a-Si3N4 with 4.3 NH2/nm² and 4.3 NH/nm², inhibitor layer of pyrrole (bound by pyrrole → C4H4N* + H*, opening a bond of the surface), 1.16 nm² slab cell, inhibitor loading 0.9 molecules/nm²
functional: r2SCAN+rVV10
remark: one patch of a glass that a learned potential made; sensitive to the site; the slab has a lower form; this layer may not form
mean d(N-Si) of the bonds to the surface: 1.77 Å
mean Bader (QTAIM) charge of a molecule's largest adsorbed fragment: -0.84 e
inhibitor-induced change in the dipole moment of the cell, relative to the uninhibited surface, positive if its positive end points away from the surface: -0.29 e Å

noncrystalline SiO2 with a surface Si-CH3 concentration of 4.1 per nm², full inhibitor layer of aniline (bound by aniline → C6H6N* + H*, opening a bond of the surface), 1.45 nm² slab cell, inhibitor loading 2.8 molecules/nm²
functional: r2SCAN+rVV10
remark: one patch of a glass that a learned potential made; sensitive to the site; the slab may have a lower form; this layer may not form
mean d(N-Si) of the bonds to the surface: 1.73 Å
mean Bader (QTAIM) charge of a molecule's largest adsorbed fragment: -0.79 e
inhibitor-induced change in the dipole moment of the cell, relative to the uninhibited surface, positive if its positive end points away from the surface: -0.01 e Å